{"formula": "surface-hydroxylated m-HfO₂(-111) (2.3 OH_t and 2.3 OH_br per nm²)", "case": "surface O atom (bonded to H and Hf, and to Al of the adsorbate; donating an H bond to O; level with the adsorbate-free surface's top heavy atom) beside intact adsorbed Al(NMe2)3, coverage 0.76 per nm²", "xc": "r2SCAN on r2SCAN+rVV10 geometries", "Bader charge of O (ground state) [e]": -1.45, "Bader charge of O (with the core hole, counting its charge) [e]": -0.94}
{"formula": "gas-phase abstraction Cu(P(CH3)3)(acac) + H → Cu(CH3C(O)CHC(CH2)O)(P(CH3)3) + H2", "case": "acac: acetylacetonate", "xc": "PBE0-D3(BJ)//ωB97X-D3(BJ)", "remark": "the same calculation in ωB97M-V missed its lab check on activation energies", "activation enthalpy at 298 K (from separated reactants, doublet path) [kJ/mol]": 13.6}
{"formula": "diamond-cubic Ge (Fd-3m) with 3.12% of its atoms replaced by Be (1.4×10²¹ cm⁻³)", "case": "periodic array of neutral dopants, at the undoped r2SCAN lattice, no spin-orbit coupling, conduction band edge taken at L", "xc": "LAK on r2SCAN geometries", "remark": "the same calculation in HSE06 missed its lab check", "rise of the absorption edge [eV]": 1.244, "optical effective mass of the holes [m_e]": 0.374, "unscreened plasma energy [eV]": 3.18}
{"formula": "the aqueous oxidation of the Si-Ge bond of SiH(GeH3)2-GeH3 (a cluster model of SiGe) by H2O2 with HCl", "case": "3 further explicit waters, etchant at 1 mol/L, its parts already together, one-step oxidation", "xc": "LC-ωPBE-D3(BJ)/SMD//B3LYP-D4", "remark": "this method missed its lab check; the change with temperature is unreliable; ωB97M-V's barriers for Ge and SiGe are far above those from measured etch rates", "log10 of the Eyring rate per bond in s⁻¹ (80 °C, 1 mol/L of preassociated etchant)": -12.3}
{"formula": "ZrSi2", "sg": "Cmcm", "case": "Ir migration by the vacancy mechanism, on Zr's site, paired with a vacancy of Zr, axes c < a < b", "xc": "DFT-r2SCAN", "Bader charge of Ir (at the transition state) [e]": -2.69, "magnetic moment of Ir (at the transition state) [μB]": 0, "relaxation volume (at the transition state) [Å³]": 13.2, "shortest Ir-Si distance (at the transition state) [Å]": 2.29, "shortest Ir-Zr distance (at the transition state) [Å]": 2.70}
{"formula": "the aqueous cleavage of the Al-O bond of AlF2(H2O)-OAl(OH)2(H2O) (a cluster model of Al2O3) by HF2⁻", "case": "3 further explicit waters, etchant at 1 mol/L, a path on which the metal first binds the new group", "xc": "ωB97M-V/SMD//B3LYP-D4", "remark": "this method missed its lab check; the change with temperature is unreliable; the metal has fewer neighbors than in many solids, so may react far more easily than its film; the metal may hold too few waters; ωB97M-V's barriers on metals are below measured ones; forms with a further bridge, which can be much lower, were left out", "Gibbs energy barrier at 80 °C (largest rise from the reactants or any minimum reached first) [kJ/mol]": 37.6, "log10 of the Eyring rate per bond in s⁻¹ (80 °C, 1 mol/L of etchant)": 7.3}
{"formula": "F⁻-mediated aqueous cleavage, with NH₄⁺, of the Si-Si bond of Si(OH)F-Si on a cage edge, in a ten-atom silicon cluster model capped with H mimicking a (100) face", "case": "3 further explicit waters, etchant at 1 mol/L, its parts already together, associative path", "xc": "ωB97M-V/SMD//B3LYP-D4", "remark": "this method missed its lab check", "Gibbs energy of the reactant complex relative to the separated reactants (25 °C) [kJ/mol]": 15.1, "Gibbs energy of the first intermediate relative to the separated reactants (adduct, 25 °C) [kJ/mol]": -3.4, "Gibbs energy of the second transition state relative to the separated reactants (Si-Si breaks, 25 °C) [kJ/mol]": 21.7, "Gibbs energy of the second intermediate relative to the separated reactants (with the bond broken and a new group on the center, 25 °C) [kJ/mol]": 18.9, "Gibbs energy of the third transition state relative to the separated reactants (H transfer, 25 °C) [kJ/mol]": 20.2, "Gibbs energy of the product complex relative to the separated reactants (25 °C) [kJ/mol]": -75.5}
{"formula": "Si₀.₇₅Ge₀.₂₅(001)(2×1) with chemisorbed H on all spectator sites", "case": "band of the Si-Si stretch of SiH3 bonded to Si (mixed with the motion of the slab's own bonds; 2 modes per cell) at the reacting site after the step Si2H6(g) → SiH3* + SiH3* (at the two atoms of one dimer (bare Si and bare Si)), 2.4 nm² cell", "xc": "r2SCAN+rVV10", "remark": "the product may have lower forms", "mean length of the stretching bonds [Å]": 2.335, "Cartesian force constant between the bond's two atoms (along the bond) [eV/Å²]": 9.1, "share of the named motion in the band [%]": 74}
{"formula": "hydrogen interstitial in a-SnO₂", "case": "156-atom sample no. 4", "xc": "HSE06 + transition-state theory with r2SCAN prefactors", "remark": "a learned potential made the glass; the activation energy is too high, to judge by measurements on In-Ga-Zn oxides", "log10 of the defect's diffusivity in cm²/s (charge +1, at 100 °C)": -18.0, "log10 of the defect's diffusivity in cm²/s (charge +1, at 200 °C)": -14.7, "log10 of the defect's diffusivity in cm²/s (charge +1, at 300 °C)": -12.4, "log10 of the defect's diffusivity in cm²/s (charge +1, at 400 °C)": -10.8}
{"formula": "amorphous As2Se3", "case": "one CO2 molecule", "xc": "rev-vdW-DF2 on r2SCAN+rVV10 geometries", "remark": "not checked against measurements; a learned potential made the glass; in some cells a lower path may be missing, or the top is approximate, as no saddle converged", "barrier to permeation (highest point of the easiest path through the glass, relative to the free gas, median over 5 cells) [eV]": 0.78, "barrier to diffusion (highest point of the easiest path through the glass, relative to the lowest site, median over 5 cells) [eV]": 0.95}
{"formula": "bare Au(111)", "case": "ordered monolayer of the carboxylic acid C13H23F3O2 (R-COOH → RCOO* + ½ H2, R = 12,12,12-trifluorododecyl), 4.58 molecules per nm², 1 per cell", "xc": "optB88-vdW on rev-vdW-DF2 geometries", "remark": "this kind of calculation missed its lab check; such changes were mostly too negative; noisy by about 0.05 eV; without the herringbone reconstruction", "change in work function on coating [eV]": 0.68}
{"formula": "amorphous oxide of In and Ga in the atomic ratio 2:1", "case": "O atom (of those within 4 Å) whose 1s level changes most at an O vacancy holding one H (charge +1)", "xc": "HSE06 on r2SCAN geometries", "remark": "such values missed their lab check; a learned potential made the glass; some sites aren't minima in HSE06; some sites include a lasting rearrangement of the glass", "size of the quadrupole coupling C_Q of ¹⁷O (mean over the 8 sites where it's bonded to 3 In and 1 Ga) [MHz]": 2.73, "size of the quadrupole coupling C_Q of ¹⁷O (mean over the 3 sites where it's bonded to 4 In) [MHz]": 2.69}
{"formula": "zinc-blende SiGe", "case": "vacancy-B pair (V_Si–B_Si), an ordered alloy, charge 0, Cs symmetry, local vibrational mode: the 2nd highest of 3", "xc": "PBEsol at r2SCAN's lattice", "remark": "the cell may be too small; may depend on the cell's size and k-points", "harmonic wavenumber [cm-1]": 553}
{"formula": "bare InP(110) following oxygen adsorption, 8.2 × 10¹⁴ cm⁻² O added", "case": "1.47 nm² cell", "xc": "HSE06//r2SCAN+rVV10", "remark": "a rebuilt layer, which a real surface needn't reach; r2SCAN+rVV10 missed its lab check on level shifts", "shift of the vacuum level from the unmodified surface (against the potential deep in the slab) [eV]": 0.19}
{"formula": "surface reaction SiH₄_ads → SiH₃_ads + H_ads on Ru(10-15) with 5.9 × 10¹⁴ cm⁻² of preadsorbed Si", "case": "1.35 nm² cell", "xc": "harmonic transition-state theory on rev-vdW-DF2", "remark": "this method missed its lab check on clean surfaces' barriers; no saddle was found on the path", "log10 of the backward rate constant in s⁻¹ (300 °C, per site at unit coverages)": 4.0, "log10 of the reaction probability per collision from the gas (300 °C)": 0.0}
{"formula": "4H-SiC", "case": "F-Cl pair (Fᵢ–Cl_C), 4H polytype, charge -1, spin 1/2, on the hexagonal site of C, about C1 symmetry, nucleus: Si with 4 C at 1.85 to 1.88 Å, 2.65 Å from the atom with the most spin", "xc": "r2SCAN on HSE06 geometries", "net spin on the atom (in its Voronoi cell) [electrons]": 0.048}
{"formula": "zinc-blende ZnSe", "sg": "F-43m", "case": "As on Se's site, net spin 1 μB at charge 0 and 0 μB at charge -1", "xc": "DD-r2SCAN", "remark": "such values missed their lab check", "vertical emission energy if radiative (electron capture at charge 0) [eV]": 1.60, "vertical photoionization energy (electron release from charge -1) [eV]": 2.40, "vertical emission energy if radiative (hole capture at charge -1) [eV]": 0.41, "vertical photoionization energy (hole release from charge 0) [eV]": 1.20}
{"formula": "α-cristobalite SiO₂(101) surface with 4.9 single silanol groups per nm²", "case": "band of the Hf-O stretch of OH bonded to Hf (mixed with the bend of OH bonded to Hf; the higher in wavenumber of 2 such; one mode per cell) at the reacting site before the step Hf-O-H* + HfCl4 → Hf-O-HfCl3* + HCl (earlier: HfCl4 binds at O-H and loses Cl as HCl, then H2O replaces the grafted group's Cl with OH, releasing HCl (three times)), 1.6 nm² cell", "xc": "rev-vdW-DF2", "remark": "not checked against measurements; less sure, as it couples to atoms that were held", "infrared intensity (per cell, field normal to the surface) [km/mol]": 0.7}
{"formula": "5-layer stack of BN in Ab Ca Ab Ba Ac stacking", "case": "sites lettered from the bottom, anions in capitals", "xc": "optB86b-vdW", "remark": "not checked against measurements; this method probably binds layers somewhat too strongly", "interlayer binding energy (per interface) [meV/Å²]": 25.50}
{"formula": "a single Fe adatom on bare Si(100), with buckled dimers (p(2×2))", "case": "unreacted with the surface", "xc": "HSE06+D3(BJ)//r2SCAN+rVV10", "remark": "the same calculation in r2SCAN+rVV10 missed its lab check; an atom lies within the surface; the intact adatom is only metastable", "binding energy against the free atom (positive if bound) [eV]": 2.70}
{"formula": "TiN", "sg": "Fm-3m", "case": "randomly distributed Ta_Ti substitutional defects, 12.0 per 100 lattice sites, or 24% of the Ti sites", "xc": "DFT-PBEsol", "root-mean-square displacement of the atoms from their lattice sites [Å]": 0.03, "largest principal strain against the perfect crystal at equal volume (in any cell, uncertain by up to 2 points) [%]": 0.2}
{"formula": "clean NiAl(110) surface", "case": "ordered monolayer of the phosphonic acid C6H2F5O3P (R-PO(OH)2 → RPO3H* + ½ H2, R = pentafluorophenyl), 4.33 molecules per nm², 2 per cell", "xc": "rev-vdW-DF2", "remark": "not checked against measurements", "reaction energy per molecule (from the uncoated surface and the gas, negative if favourable) [eV]": -2.43, "reaction energy per area (from the uncoated surface and the gas, negative if favourable) [eV/nm²]": -10.5, "work function of the uncoated surface [eV]": 4.90}
{"formula": "initially bare Co(0001), after adsorbing 28.5 H per nm²", "case": "0.63 nm² cell", "xc": "rev-vdW-DF2//r2SCAN+rVV10", "remark": "a lower structure may exist; its electronic state is in doubt; r2SCAN+rVV10 missed its lab check on level shifts", "work function [eV]": 5.10, "change in work function from the unmodified surface [eV]": -0.13}
{"formula": "clean Al(111) surface after addition of 1.2 O/nm²", "case": "recoil ejection of Al from the surface, kick along the outward normal to the Al atom, which has 9 Al-Al and 1 Al-O bonds to the surface and lies 0.76 Å below the highest atom, 0.83 nm² cell at 0 K, one trajectory after a recoil of 5.224 eV", "xc": "r2SCAN molecular dynamics", "gain in potential energy (at 8.76 fs) [eV]": 0.34, "gain in potential energy (at 18.08 fs) [eV]": 0.65, "gain in potential energy (at 26.19 fs) [eV]": 1.11, "gain in potential energy (at 36.62 fs) [eV]": 1.79, "gain in potential energy (at 48.27 fs) [eV]": 2.46, "gain in potential energy (at 59.4 fs) [eV]": 3.05}
{"formula": "the aqueous cleavage of the Si-O bond of Si(OSiH3)(OH)2-OSiH3 (a cluster model of SiO2) by OH⁻", "case": "4 further explicit waters, etchant at 1 mol/L, associative path", "xc": "LC-ωPBE-D3(BJ)/SMD//B3LYP-D4", "remark": "this method missed its lab check", "Gibbs energy barrier at 25 °C (largest rise from the reactants or any minimum reached first) [kJ/mol]": 69.9, "log10 of the Eyring rate per bond in s⁻¹ (25 °C, 1 mol/L of etchant)": 0.6}
{"formula": "SiO2 on Si0.75Ge0.25(110) strained to Si", "case": "O atom (bonded to 2 Si at 1.62 to 1.66 Å with an angle of 142°; 3.3 Å from the defect's centre; 0.9 Å into the amorphous SiO2 from the interface) at a Si dangling bond (backed by three Si, a centre of the Pb family) (charge 0; spin moment 1 μB; 0.8 Å into the Si0.75Ge0.25 from the interface) in a stack", "xc": "PBEsol ΔSCF on HSE06 geometries", "remark": "atoms' shifts narrowly missed their lab check; one small model of the interface; the mean of any spin-split line", "core-level O 1s binding-energy shift (relative to the mean line inside the amorphous SiO2 without the defect) [eV]": -0.94}
{"formula": "gaseous YCl3(NMe3)", "case": "name: trichloro(trimethylamine)yttrium", "xc": "G0W0@ωB97X-D3(BJ)//ωB97X-D3(BJ)", "remark": "not checked against measurements", "binding energy of occupied level 13 (counted from the highest, with levels of like energy grouped) [eV]": 23.6, "binding energy of occupied level 14 (counted from the highest, with levels of like energy grouped) [eV]": 24.3, "binding energy of occupied level 15 (counted from the highest, with levels of like energy grouped) [eV]": 30.2, "binding energy of occupied level 16 (counted from the highest, with levels of like energy grouped) [eV]": 33.0}
{"formula": "amorphous HfO₂ layer between (001)-oriented TiN electrodes", "case": "O atom (bonded to 3 Hf at 2.04 to 2.28 Å; 3.4 Å from the defect's centre; 5.2 Å into the amorphous HfO2 from the electrode's outer plane) at N on O's site (2.4 Å into the amorphous HfO2 from the electrode's outer plane) in a stack", "xc": "DFT-r2SCAN", "remark": "one small model of the interface; the stack has a lower, rebuilt form; includes a wider rearrangement of the stack", "Bader charge of O (ground state) [e]": -1.37, "gain of electrons on the atom with a core hole (in the bands within about 1 eV of the Fermi level)": 0.00}
{"formula": "amorphous In-Ga-Zn-O (In:Ga:Zn = 1:4:1)", "case": "Ga atom (bonded to 5 O; 2.53 Å from the defect) at interstitial H (charge +1; as a hydroxyl; nearest metals Ga at 2.5 Å, Ga at 2.5 Å, Ga at 2.8 Å, Ga at 2.8 Å and In at 3.0 Å)", "xc": "LAK on r2SCAN geometries", "remark": "such values missed their lab check; a learned potential made the glass", "quadrupole coupling C_Q of ⁷¹Ga [MHz]": -24.1}
{"formula": "polar Pca2₁ Hf₀.₅Zr₀.₅O₂ containing Sc on 12.5% of cation sites together with compensating O-site vacancies on 3.12% of O sites", "case": "clamped to the polar phase's (001) plane at -2% biaxial strain, in its own lowest orientation, one quasi-random Hf14Zr14Sc4O62 cell", "xc": "DFT-r2SCAN", "remark": "not checked against measurements", "shortest edge of the pseudocubic cell [Å]": 4.953, "middle edge of the pseudocubic cell [Å]": 5.130, "longest edge of the pseudocubic cell [Å]": 5.268}
{"formula": "rutile (TiO₂)", "case": "Mg-Al pair (Mg_Ti–Al_Ti), charge 0, spin 1/2, about C1 symmetry, nucleus: Al with 6 O at 1.77 to 2.04 Å, part of the defect, 2.04 Å from the atom with the most spin", "xc": "r2SCAN on HSE06 geometries", "remark": "a lower, rearranged state exists", "quadrupole coupling eQVzz/h of ²⁷Al [MHz]": 5.59, "net spin on the atom (in its Voronoi cell) [electrons]": -0.005}
{"formula": "a-HfOF₂", "case": "reaction Hf* + 4 F* + pyridine(g) → Hf vacancy + HfF4(py)(g) (py = pyridine) at a top Hf atom (originally bonded to 6 F), 1.39 nm² cell", "xc": "rev-vdW-DF2//r2SCAN+rVV10", "remark": "not checked against measurements; one site of one small amorphous model", "overall reaction energy per atom removed [eV]": 1.20}